P for Si in plane 1 (site 3, with 4 Ti and 2 Si as neighbours) at a contact of amorphous Ti0.50(Si,Ge)0.50 on Si0.5Ge0.5, sample 6 by HSE06 with spin–orbit coupling => segregation energy with respect to a bulk site -1.66 eV, ΦBn shift 0.003 eV
Ga substituting for Ge in plane 3 (site 3, 2 Ge and 2 Si neighbors) at the a-Ti0.50(Si,Ge)0.50/Si0.5Ge0.5 interface, sample 10 by HSE06 (VASP, unrelaxed) => segregation energy with respect to a bulk site -0.58 eV, ΦBn shift 0.475 eV
substitutional P on Si site 1 (1 Co and 4 Si neighbors) in the film of the amorphous Co0.50Si0.50/Si contact (sample 2) by HSE06 with spin–orbit coupling => segregation energy with respect to a bulk site -1.05 eV, ΦBn shift -0.230 eV
substitutional As on Si site 8 (7 Ti and 1 Si neighbors) in the film of the amorphous Ti0.50Si0.50/Si contact (sample 1) by r2SCAN (VASP, relaxed) => segregation energy with respect to a bulk site -1.16 eV, ΦBn shift 0.009 eV, ΔV (doped − undoped) 2.35 Å^3
a-Ti0.50Si0.50/Si contact with Si-site Sn in the film (wide sample #4, site #22, neighbors 8 × Ti, 2 × Si) by HSE06 with spin–orbit coupling => segregation energy with respect to a bulk site 0.58 eV, ΦBn shift -0.009 eV
amorphous Ti0.50(Si,Ge)0.50 contact to Si0.5Ge0.5 with In replacing Ge in the film (wide sample 4, site 11, neighbouring atoms 4 Ti, 2 Ge and 1 Si) by r2SCAN (VASP, relaxed) => segregation energy with respect to a bulk site -0.91 eV, ΦBn shift 0.016 eV, ΔV (doped − undoped) 6.16 Å^3
Si-site B at the junction of amorphous Ti0.33Si0.67 with Si (sample no. 1, layer 2, site no. 4, local environment: 1 Ti, 4 Si) by HSE06 with spin–orbit coupling => segregation energy with respect to a bulk site -0.7 eV, ΦBn shift 0.192 eV
sample 4 of the Si0.5Ge0.5/amorphous Ti0.33(Si,Ge)0.67 junction with Si replaced by B at site 3 of plane 1 (neighbour shell of 2 Ti, 2 Ge and 2 Si) by HSE06 with spin–orbit coupling => segregation energy with respect to a bulk site -0.59 eV, ΦBn shift 0.100 eV
S for Si in the film (site 8, with 5 Ti and 3 Si as neighbours) at a contact of amorphous Ti0.50Si0.50 on Si, wide sample 9 by r2SCAN (VASP, relaxed, k points: 3) => segregation energy with respect to a bulk site -2.14 eV, ΦBn shift 0.019 eV, ΔV (doped − undoped) 8.01 Å^3
In for Si in the film (site 1, with 4 Ti and 3 Si as neighbours) at a contact of amorphous Ti0.50Si0.50 on Si, sample 3 by HSE06 with spin–orbit coupling => segregation energy with respect to a bulk site -0.95 eV, ΦBn shift 0.071 eV
P_Si at the a-Pt0.50Si0.50/Si contact (plane 2, site 4, 4 Si neighbours, sample 2) by HSE06 with spin–orbit coupling => segregation energy with respect to a bulk site -1.07 eV, ΦBn shift -0.424 eV
As for Si in plane 2 (site 4, with 1 Ni, 2 Ge and 2 Si as neighbours) at a contact of amorphous Ni0.50(Si,Ge)0.50 on Si0.5Ge0.5, sample 4 by HSE06 with spin–orbit coupling => segregation energy with respect to a bulk site -1.11 eV, ΦBn shift -0.228 eV
C substituting for Ge in plane 2 (site 3, 1 Ge and 3 Si neighbors) at the a-Ti0.33(Si,Ge)0.67/Si0.5Ge0.5 interface, sample 1 by HSE06 with spin–orbit coupling => segregation energy with respect to a bulk site -0.04 eV, ΦBn shift 0.051 eV
Sb for Si in plane 5 (site 2, with 3 Ge and 1 Si as neighbours) at a contact of amorphous Ni0.50(Si,Ge)0.50 on Si0.5Ge0.5, sample 4 by r2SCAN (VASP, relaxed) => segregation energy with respect to a bulk site -0.62 eV, ΦBn shift -0.944 eV, ΔV (doped − undoped) 9.44 Å^3
Al for Si in the film (site 1, with 2 Ti and 4 Si as neighbours) at a contact of amorphous Ti0.50Si0.50 on Si, sample 6 by r2SCAN (VASP, unrelaxed, k points: 4) => segregation energy with respect to a bulk site -1.10 eV, ΦBn shift 0.165 eV
Al substituting for Ge in plane 5 (site 3, 1 Ge and 3 Si neighbors) at the a-Ti0.50(Si,Ge)0.50/Si0.5Ge0.5 interface, sample 13 by r2SCAN (VASP, relaxed, k points: 4) => segregation energy with respect to a bulk site -0.07 eV, ΦBn shift 0.624 eV, ΔV (doped − undoped) -0.809 Å^3
a-Ti0.50Si0.50/Si contact with Si-site P in the film (wide sample #5, site #19, neighbors 7 × Ti, 2 × Si) by r2SCAN (our DFT code, unrelaxed) => segregation energy with respect to a bulk site -0.76 eV, ΦBn shift -0.005 eV
Sb for Si in plane 2 (site 4, with 3 Ti and 2 Si as neighbours) at a contact of amorphous Ti0.50Si0.50 on Si, sample 11 by r2SCAN (VASP, relaxed) => segregation energy with respect to a bulk site -1.49 eV, ΦBn shift -0.128 eV, ΔV (doped − undoped) 7.12 Å^3
substitutional Sb on Si site 2 (2 Ge and 2 Si neighbors) in layer 1 of the a-Ti0.50(Si,Ge)0.50/Si0.5Ge0.5 interface (sample 11) by r2SCAN (VASP, relaxed) => segregation energy with respect to a bulk site -1.04 eV, ΦBn shift -0.490 eV, ΔV (doped − undoped) 10.2 Å^3
S in a void of the film (site 1, with 4 Ti, 2 Ge and 1 Si as neighbours) at a contact of amorphous Ti0.62(Si,Ge)0.38 on Si0.5Ge0.5, sample 4 by r2SCAN (our DFT code, on VASP's structure, k points: 4) => segregation energy with respect to a bulk site -2.61 eV, ΦBn shift 0.07 eV
Sn for Si in plane 4 (site 1, with 1 Ge and 3 Si as neighbours) at a contact of amorphous Ti0.33(Si,Ge)0.67 on Si0.5Ge0.5, sample 4 by r2SCAN (our DFT code, on VASP's structure, k points: 4, spin orbit: False) => segregation energy with respect to a bulk site -0.01 eV, ΦBn shift 0.007 eV
selenium incorporated interstitially in an amorphous Ti0.50Si0.50 film contacting Si (site 2 of sample 1, with 2 titanium and 6 silicon neighbors) by r2SCAN (VASP, relaxed) => segregation energy with respect to a bulk site -1.83 eV, ΦBn shift 0.06 eV, ΔV (doped − undoped) 13.1 Å^3
Sb_Si at the a-Ni0.50Si0.50/Si contact (plane 1, site 1, 4 Si neighbours, sample 3) by r2SCAN (our DFT code, on VASP's structure, k points: 4, spin orbit: False) => segregation energy with respect to a bulk site -1.10 eV, ΦBn shift -0.314 eV
As substituting for Ge in plane 2 (site 3, 1 Ge and 3 Si neighbors) at the a-Ti0.33(Si,Ge)0.67/Si0.5Ge0.5 interface, sample 3 by HSE06 with spin–orbit coupling => segregation energy with respect to a bulk site -0.85 eV, ΦBn shift -0.615 eV